| compound | system | theory | remark | result |
|---|---|---|---|---|
| an O vacancy near the interface of amorphous Al2O3 on amorphous InGaZnO4 | 5.1 Å into the amorphous Al2O3 from interface 1, at a site bonded to 4 Al, Fermi level at the VBM of amorphous InGaZnO4, against O2 molecules | HSE | one site in one model; not checked against measurements | E_form(q = +1) 3.17 eV; E_form(q = 0) 6.50 eV |
| CH3CCH3_ads on tungsten (110) | - | rev-vdW-DF2 | this method missed its lab check | ΔE_form (ref. CH4(g) and H2(g)) 1.50 eV |
| Ta(N(CH3)2)(NH3) adsorbed on N-terminated ε-TaN(10-11) | - | rev-vdW-DF2 | this method missed its lab check | ΔE_form (ref. Ta(s), CH4(g), NH3(g), H2(g)) -0.12 eV |
| F_O in amorphous In-Ga-Zn-O (In:Ga:Zn = 3:1:1) | O site originally coordinated by three In at 2.09, 2.12 and 2.15 Å, Fermi level at the CBM, relative to ½F2 and ½O2 | r²SCAN | a learned potential made the glass; not checked against measurements; one site in one model | E_form, charge state +1 -1.86 eV |
| N on O's site in amorphous In-Ga-Zn oxide (In:Ga:Zn = 2:3:1) | at an O site originally bonded to Ga at 1.86 Å, Ga at 2.06 Å, In at 2.20 Å, In at 2.23 Å, Fermi level at the conduction band minimum, against ½N2 and ½O2 | HSE | a learned potential made the glass; not checked against measurements, and a related check on crystals missed; one site in one model | E_form, charge state +1 5.73 eV; E_form, charge state -1 3.34 eV |
| an O vacancy in amorphous In-Ga-Zn oxide (In:Ga:Zn = 2:1:3) | mean over 5 sites with 2 In + 2 Zn around the O site, Fermi level at the conduction band minimum, against ½O2 | HSE | a learned potential made the glass; not checked against measurements | E_form, charge state +2 3.19 eV |
| CHCHC adspecies on the Si termination of tetragonal WSi2(112) | - | r2SCAN+rVV10//rev-vdW-DF2 | the same calculation in rev-vdW-DF2 missed its lab check | ΔE_form (ref. CH4(g) and H2(g)) 3.47 eV |
| self-trapped holes (a peroxide at charge +2) in amorphous In-Zn oxide (In:Zn = 1:3) | on atoms within a few Å of an O site at the top of the valence band, originally bonded to Zn at 1.98 Å, Zn at 1.98 Å, In at 2.07 Å, Zn at 2.14 Å, Fermi level at the conduction band minimum, against the perfect film | HISS | a learned potential made the glass; not checked against measurements, and a related check on crystals missed; a single hole may be bound too weakly; one site in one model | E_form, charge state +1 2.38 eV |
| Ru(dmbd)(CO)2 adsorbed on Ru(10-15) | dmbd: 2,3-dimethylbutadiene | rev-vdW-DF2 | this method missed its lab check; a bond is so stretched that an adsorbate may be little more than its pieces | ΔE_form (ref. Ru(s), CH4(g), H2O(g), H2(g)) 4.67 eV |
| SiH3SiH2SiH2 adsorbed on the Si-terminated TaSi2(10-12) surface | - | optB88-vdW//rev-vdW-DF2 | the same calculation in rev-vdW-DF2 missed its lab check; some starts fell apart, so it may be short-lived | ΔE_form (ref. SiH4(g) and H2(g)) -1.34 eV |
| O interstitial in amorphous Ga-Zn-O (Ga:Zn = 5:1) | at a site where it rests at charge 0 as a peroxide ion, with O bonded to Ga at 1.94 Å, Ga at 2.27 Å, and O bonded to Ga at 1.92 Å, Zn at 2.25 Å, Ga at 2.32 Å, Fermi level at the conduction band minimum, against ½O2 | r²SCAN | a learned potential made the glass; not checked against measurements, and a related check on crystals missed; one site in one model | E_form, charge state 0 1.16 eV; E_form, charge state -2 -2.01 eV |
| O interstitial in amorphous In-Zn-O (In:Zn = 1:1) | at a site where it rests at charge 0 as a peroxide ion, with O bonded to Zn at 1.97 Å, In at 2.33 Å, In at 2.40 Å, and O bonded to In at 2.17 Å, Zn at 2.35 Å, In at 2.38 Å, Fermi level at the conduction band minimum, against ½O2 | HSE06 (relaxed in HSE06) | a learned potential made the glass; not checked against measurements, and a related check on crystals missed; one site in one model | E_form, charge state 0 0.83 eV; E_form, charge state -1 0.68 eV; E_form, charge state -2 -0.13 eV |
| atomic B adsorbed on Rh(111) | - | rev-vdW-DF2 | this method missed its lab check | ΔE_form (ref. BH3(g) and H2(g)) -1.29 eV |
| CH3NCH on Al-terminated θ-CuAl2(001) | - | optB88-vdW//rev-vdW-DF2 | the same calculation in rev-vdW-DF2 missed its lab check | ΔEf (vs. CH4(g), NH3(g), H2(g)) 1.40 eV |
| cyclic CH2CHCHCHCHCH adsorbed on Al-terminated RuAl(100) | - | RPBE//rev-vdW-DF2 | the same calculation in rev-vdW-DF2 missed its lab check | ΔE_form (ref. CH4(g) and H2(g)) 6.87 eV |
| substitutional N on the O site in amorphous In-Ga-O (In:Ga = 1:1) | O position with first-shell Ga at 1.88, 1.90 Å and In at 2.18 Å in the undefected host, EF at the CB minimum, (1/2)N2 and (1/2)O2 as energy references | HSE06 (relaxed in HSE06) | a learned potential made the glass; not checked against measurements, and a related check on crystals missed; one site in one model; may include the glass's own relaxation | E_form, charge state +1 4.89 eV; E_form, charge state 0 4.59 eV; E_form, charge state -1 3.46 eV |